amorphous HfO2 with 6.7 OH per nm², carrying the product of O-H* + Ru(C6H6)(chd) → O-Ru(C6H6)(chd·H)*, reaction Ru(C6H6)(chd·H)* + H2 → RuH(C6H6)* + chd·H2, 1.19 nm² cell by optB88-vdW//r²SCAN+rVV10 (remark: not checked against measurements; one patch of a glass that a learned potential made) => reaction energy (from the separated reactants to the separated products, with the surface annealed) 0.00 eV
clean Cu(111) surface, reaction Ru(tmm)(CO)3 → Ru(tmm)(CO)2* + CO* (Ru(tmm)(CO)3 = tricarbonyl(trimethylenemethane)ruthenium) at a full inhibitor layer of trichloro(propyl)silane (bound by Si(nPr)Cl3 → SiC3H7Cl2* + Cl*; 2.0 per nm²), less one molecule per cell,, 1.48 nm² surface unit cell, gas-phase pressure of 10 Pa by transition-state theory on optB88-vdW//r²SCAN+rVV10 (remark: not checked against measurements; a higher saddle may lie on the way; the inhibitors move aside, over an unknown barrier; with estimated vibrations) => log10 of the reverse rate constant in s⁻¹ (250 °C) 4.2, log10 of the forward rate per site in s⁻¹, ignoring the reverse reaction (250 °C) 0.7
amorphous Ta2O5 surface with an OH density of 4.7 nm⁻² and chemisorbed O-MoH(C5H5)2* formed when MoCp2H2 reacts at O-H* and releases H2, reaction MoH(C5H5)2* + H2 → MoH2(C5H5)* + CpH, A = 1.27 nm² per cell by rev-vdW-DF2//r²SCAN+rVV10 (remark: not checked against measurements; one patch of a glass that a learned potential made; the precursor's own reaction is doubtful; the slab has a lower form) => activation barrier (from the adsorbed state) 1.93 eV, transition-state energy (relative to the separated reactants) 1.87 eV, reaction energy (from the separated reactants to the adsorbed products) 0.54 eV, reaction energy (from the separated reactants to the separated products) 2.07 eV, reaction energy (from the separated reactants to the separated products, with the surface annealed) 1.81 eV, desorption energy of the gaseous product 1.52 eV
model SiOCH: methylated a-SiO2, 2.8 Si-CH3 nm⁻², 1.4 OH nm⁻², bis(1-dimethylamino-2-propoxo)copper adsorbed on a full inhibitor layer of (dimethylamino)trimethylsilane (bound by SiMe3(NMe2) + H* → SiC3H9* + C2H7N; 0.7 per nm²), 1.45 nm² surface unit cell, gas-phase pressure of 10 Pa by transition-state theory on ωB97M-V//r²SCAN+rVV10 (remark: not checked against measurements; one patch of a glass that a learned potential made; the slab may have a lower form; with estimated vibrations) => log10 of the equilibrium fractional coverage by the intact molecule, ignoring reactions (250 °C) -6.4
AlN(0001), with NH2 on three in four of the top Al atoms and NH3 on the rest, carrying the product of Ru(PhEt)(Et-chd) → Ru(PhEt)* + Et-chd, reaction Ru(PhEt)* + H2 → Ru(H2)* + PhEt (with the co-reactant's H-H bond parted), 1.00 nm² surface unit cell, gas-phase pressure of 10 Pa by transition-state theory on optB88-vdW//r²SCAN+rVV10 (remark: not checked against measurements; a higher saddle may lie on the way; a lower path may exist; includes a rearrangement of the surface; the polar slab has an unscreened field; the precursor's own reaction is doubtful) => Arrhenius activation energy of the reaction from the adsorbed state (250 °C) 0.85 eV, log10 of the rate constant of the reaction from the adsorbed state in s⁻¹ (250 °C) 3.4
a-MoO3 with 4.1 OH/nm² (Mo native oxide model), reaction [C4H9O3P]H* + Hf(NMe2)4 → [C4H9O3P]Hf(NMe2)3* + HNMe2 (Hf(NMe2)4 = tetrakis(dimethylamido)hafnium) at a full inhibitor layer of butylphosphonic acid (bound by BuPO3H2 + OH* → PC4H10O3* + H2O; 3.4 per nm²), A = 1.46 nm² per cell by r²SCAN+rVV10 (remark: not checked against measurements; a chelated product may be lower; may be too low, as electrons probably enter the slab's coarsely sampled conduction band; one patch of a glass that a learned potential made) => reaction energy (from the separated reactants to the adsorbed products) -2.78 eV, reaction energy (from the separated reactants to the separated products) -1.87 eV
clean W(110) surface, MoCl5 adsorbed on a full inhibitor layer of octylphosphonic acid (bound by OctPO3H2 → PC8H18O3* + ½ H2; 5.4 per nm²), A = 1.48 nm² per cell by transition-state theory on rev-vdW-DF2//r²SCAN+rVV10 (remark: not checked against measurements; each molecule is taken to wait as the bound ion; the adsorbed precursor is ionized, so this holds only at about one per cell; with estimated vibrations) => Arrhenius activation energy of molecular desorption (400 °C) 1.31 eV, log10 of the rate constant of molecular desorption in s⁻¹ (250 °C) 4.2, log10 of the rate constant of molecular desorption in s⁻¹ (400 °C) 7.0, log10 of the rate constant of molecular desorption in s⁻¹ (550 °C) 8.8
Si(100)-(2×1), with one H on each dimer atom, carrying the product of Si-H* + MoCp2H2 → Si-MoH2(C5H5)* + CpH, reaction MoH2(C5H5)* + H2 → MoH3* + CpH, 1.18 nm² cell by ωB97M-V//r²SCAN+rVV10 (remark: not checked against measurements; a barrierless path may exist; a higher saddle may lie on the way; the precursor's own reaction is doubtful; the saddle covers only part of the step) => activation barrier (from the adsorbed state) 1.64 eV, transition-state energy (relative to the separated reactants) 1.59 eV
a-Al2O3 (7.2 OH/nm²), reaction O-H* + Si3H8 → O-SiH(SiH3)2* + H2, 1.11 nm² surface unit cell, gas-phase pressure of 10 Pa by transition-state theory on optB88-vdW//r²SCAN+rVV10 (remark: r2SCAN+rVV10 missed its lab check on sticking probabilities; a higher saddle may lie on the way; an unconfirmed saddle; an upper limit; from a constrained structure, not a true saddle; includes a surface proton's move; one patch of a glass that a learned potential made; other bonds change too; the slab has a lower form) => log10 of the net rate per site in s⁻¹, ignoring competing reactions (150 °C) -4.7, log10 of the net rate per site in s⁻¹, ignoring competing reactions (250 °C) -4.1, log10 of the net rate per site in s⁻¹, ignoring competing reactions (350 °C) -3.7, log10 of the net rate per site in s⁻¹, ignoring competing reactions (450 °C) -3.4
bare NiAl(110) slab, reaction Ru(EtCp)2 → C14H17Ru* + H* (by C-H scission; Ru(EtCp)2 = bis(ethylcyclopentadienyl)ruthenium) at a full inhibitor layer of butanethiol (bound by BuSH → C4H9S* + ½ H2; 6.5 per nm²), A = 0.92 nm² per cell by r²SCAN+rVV10 (remark: not checked against measurements; a surface atom is drawn up, over an unknown barrier; an inhibitor lifts off the surface, over an unknown barrier; from a constrained structure, not a true saddle; includes a rearrangement of the surface; its electronic state is in doubt) => transition-state energy (relative to the separated reactants) 2.89 eV, shift of the transition-state energy by the inhibitor (inhibited less uninhibited surface, each at its best site) 3.04 eV
bare Ru(0001), reaction Ru(tmm)(CO)3 → C7H5O3Ru* + H* (by C-H scission; Ru(tmm)(CO)3 = tricarbonyl(trimethylenemethane)ruthenium) at a full inhibitor layer of diethyl disulfide (bound by Et2S2 → 2 C2H5S*; 2.5 per nm²), 1.57 nm² cell by r²SCAN+rVV10 (remark: not checked against measurements; an unconfirmed saddle; the inhibitors move aside, over an unknown barrier) => transition-state energy (relative to the separated reactants) 0.68 eV, activation barrier (from the adsorbed state) 1.09 eV, shift of the transition-state energy by the inhibitor (inhibited less uninhibited surface, each at its best site) 4.31 eV
Cu2O(100) with 5.6 bridging OH per nm² (a model of copper's native oxide), carrying the product of O-H* + Ru(EtCp)(dmpd) → O-Ru(EtCp)* + Hdmpd, reaction Ru(EtCp)* + H2 → RuH(EtCp)* + H* (with that H on an atom that held the fragment), 1.43 nm² surface unit cell, gas-phase pressure of 10 Pa by transition-state theory on HSE06-D3(BJ)//r²SCAN+rVV10 (remark: not checked against measurements; its electronic state is in doubt; the precursor's own reaction is doubtful) => Arrhenius activation energy of the reaction from the adsorbed state (250 °C) 0.83 eV, log10 of the rate constant of the reaction from the adsorbed state in s⁻¹ (250 °C) 2.9, log10 of the forward rate per site in s⁻¹, ignoring the reverse reaction (250 °C) -4.7
bare Rh(111), MoO2Cl2 adsorbed on a full inhibitor layer of aniline (bound by aniline → C6H6N* + ½ H2; 3.0 per nm²), 0.99 nm² cell by transition-state theory on rev-vdW-DF2//r²SCAN+rVV10 (remark: not checked against measurements; its electronic state is in doubt; r2SCAN+rVV10's magnetism here may be an artefact; with estimated vibrations) => Arrhenius activation energy of molecular desorption (400 °C) 0.74 eV, log10 of the rate constant of molecular desorption in s⁻¹ (250 °C) 9.8, log10 of the rate constant of molecular desorption in s⁻¹ (400 °C) 11.5, log10 of the rate constant of molecular desorption in s⁻¹ (550 °C) 12.5
hydroxylated rutile SnO2(110) with terminal and bridging OH at 4.7 and 4.7 per nm² respectively, reaction Ru(dmbd)(CO)3 → Ru(dmbd)(CO)2* + CO (Ru(dmbd)(CO)3 = tricarbonyl(2,3-dimethylbutadiene)ruthenium), A = 1.29 nm² per cell by rev-vdW-DF2//r²SCAN+rVV10 (remark: r2SCAN+rVV10 missed its lab check on barriers; sensitive to the slab's thickness) => activation barrier (from the adsorbed state) 1.29 eV, transition-state energy (relative to the separated reactants) 0.76 eV
clean Mo(110) surface, reaction Mo(CO)6 → Mo(CO)5* + CO* at a full inhibitor layer of 3-hexyne (bound by hexyne → C6H9* + ½ H2; 3.3 per nm²), less one molecule per cell,, 1.54 nm² surface unit cell, gas-phase pressure of 10 Pa by transition-state theory on r²SCAN+rVV10 (remark: not checked against measurements; from a constrained structure, not a true saddle; other bonds change too; the inhibitors move aside, over an unknown barrier; the top may be a constrained point on the way into the layer; with estimated vibrations) => log10 of the net rate per site in s⁻¹, ignoring competing reactions (150 °C) 4.0, log10 of the net rate per site in s⁻¹, ignoring competing reactions (250 °C) 2.9, log10 of the net rate per site in s⁻¹, ignoring competing reactions (350 °C) 2.0
clean Pt(111) surface, reaction C4H7O* + H2 → butanal + H* at a full inhibitor layer of butanal (bound by butanal → C4H7O* + ½ H2; 5.4 per nm²), 1.67 nm² surface unit cell, gas-phase pressure of 10 Pa by transition-state theory on rev-vdW-DF2//r²SCAN+rVV10 (remark: r2SCAN+rVV10 missed its lab check on layers' densities and losses; a barrierless path may exist; a higher saddle may lie on the way; an unconfirmed saddle; the loss may only thin the layer) => log10 of the net rate per site in s⁻¹, ignoring competing reactions (150 °C) -4.9, log10 of the net rate per site in s⁻¹, ignoring competing reactions (250 °C) -3.5, log10 of the net rate per site in s⁻¹, ignoring competing reactions (350 °C) -2.5, log10 of the net rate per site in s⁻¹, ignoring competing reactions (450 °C) -1.8
disordered RuO2/Ru(0001) with 3.8 OH nm⁻², a stand-in for ruthenium's native oxide, reaction C2H3O2* → C2H3O* + O* at a full inhibitor layer of acetic acid (bound by AcOH + OH* → C2H3O2* + H2O; 3.8 per nm²), A = 1.57 nm² per cell by r²SCAN+rVV10 (remark: this method missed its lab check on layers' densities and losses; its electronic state is in doubt; one patch of a glass that a learned potential made; the products may lie far above their lowest places) => reaction energy (to the adsorbed products) 1.71 eV
a-TiO2 (4.1 OH/nm²), reaction O-H* + Ru(EtCp)(NC4H4) → O-Ru(EtCp)* + pyrrole (Ru(EtCp)(NC4H4) = (ethylcyclopentadienyl)(pyrrolyl)ruthenium), 1.46 nm² surface unit cell, gas-phase pressure of 10 Pa by transition-state theory on HSE06-D3(BJ)//r²SCAN+rVV10 (remark: not checked against measurements; one patch of a glass that a learned potential made) => log10 of the rate constant of desorption of the gaseous product in s⁻¹ (250 °C) 9.5
clean CoSi2(111) surface with Si-Co-Si trilayer termination, tetrakis(dimethylamido)hafnium adsorbed on a full inhibitor layer of (dimethylamino)trimethylsilane (bound by SiMe3(NMe2) → SiC5H14N* + H*; 2.7 per nm²), less one molecule per cell,, A = 1.10 nm² per cell by transition-state theory on optB88-vdW//r²SCAN+rVV10 (remark: not checked against measurements; with estimated vibrations) => Arrhenius activation energy of molecular desorption (250 °C) 1.41 eV, log10 of the rate constant of molecular desorption in s⁻¹ (150 °C) 2.2, log10 of the rate constant of molecular desorption in s⁻¹ (250 °C) 5.5, log10 of the rate constant of molecular desorption in s⁻¹ (350 °C) 7.7
O-terminated TiN(111) with 1 ML O on the sites of the next N layer and H on 1/3 of the O atoms, reaction O-H* + Hf(OiPr)4 → O-Hf(OiPr)3* + iPrOH (Hf(OiPr)4 = tetraisopropoxohafnium), 1.62 nm² surface unit cell, gas-phase pressure of 10 Pa by transition-state theory on r²SCAN+rVV10 (remark: this method missed its lab check on sticking probabilities; a lower path may exist) => Arrhenius activation energy of the reaction from the adsorbed state (250 °C) 0.09 eV, log10 of the prefactor of the reaction from the adsorbed state in s⁻¹ (250 °C) 12.4, log10 of the rate constant of the reaction from the adsorbed state in s⁻¹ (250 °C) 11.5, log10 of the reaction probability per collision (250 °C) 0.0
OH-covered wurtzite CoO(0001) (5.7 bridging OH/nm²) as a model for the native oxide on Co, reaction [C2H5O]* + Hf(NMe2)4 → NMe2* + [C2H5O]Hf(NMe2)3 (Hf(NMe2)4 = tetrakis(dimethylamido)hafnium) at a full inhibitor layer of ethanol (bound by EtOH + OH* → C2H5O* + H2O; 5.7 per nm²), less one molecule per cell,, A = 1.40 nm² per cell by rev-vdW-DF2//r²SCAN+rVV10 (remark: not checked against measurements; in the adsorbed product the ligand only bridges to the surface; other bonds change too; this method nearly closes the oxide's gap) => reaction energy (from the separated reactants to the adsorbed products) 0.08 eV
bare C54-phase TiSi2(001), reaction C2H3O2* + H2O → AcOH + OH* at a full inhibitor layer of acetic acid (bound by AcOH → C2H3O2* + H*; 3.2 per nm²), 1.57 nm² surface unit cell, gas-phase pressure of 10 Pa by transition-state theory on r²SCAN+rVV10 (remark: this method missed its lab check on layers' densities and losses; the slab has a lower form) => log10 of the reverse rate constant in s⁻¹ (250 °C) 11.5, Arrhenius activation energy of desorption of the gaseous product (250 °C) 1.32 eV, log10 of the prefactor of desorption of the gaseous product in s⁻¹ (250 °C) 17.4, log10 of the rate constant of desorption of the gaseous product in s⁻¹ (250 °C) 4.7, log10 of the reaction probability per collision (250 °C) -9.0
a-Si3N4 with 4.3 NH2/nm² and 4.3 NH/nm², reaction N-H* + HfCl4 → N-HfCl3* + HCl at a full inhibitor layer of pinacolborane (bound by HBpin + H* → BC6H12O2* + H2; 1.7 per nm²), less one molecule per cell,, 1.16 nm² surface unit cell, gas-phase pressure of 10 Pa by transition-state theory on optB88-vdW//r²SCAN+rVV10 (remark: not checked against measurements; its edge-sharing tetrahedra may be unusually reactive; one patch of a glass that a learned potential made; the slab has a lower form; with estimated vibrations) => Arrhenius activation energy of the reaction from the adsorbed state (250 °C) 0.83 eV, log10 of the rate constant of the reaction from the adsorbed state in s⁻¹ (250 °C) 5.1, log10 of the reverse rate constant in s⁻¹ (250 °C) 10.9, Arrhenius activation energy of desorption of the gaseous product (250 °C) 0.55 eV, log10 of the rate constant of desorption of the gaseous product in s⁻¹ (250 °C) 10.5, log10 of the reaction probability per collision (250 °C) 0.0
GaN(0001) with 0.75 ML OH + 0.25 ML H2O on the surface Ga atoms, reaction O-H* + MoO2Cl2 → O-MoO2Cl* + HCl, A = 1.05 nm² per cell by r²SCAN+rVV10 (remark: this method missed its lab check on barriers; a lower path may exist; other bonds change too; the polar slab has an unscreened field; the slab has a lower form) => transition-state energy (relative to the separated reactants) -0.52 eV